Calculated properties

RbAgVO3 [Cmcm] by PBE+U => net moment 0.17 μB/atom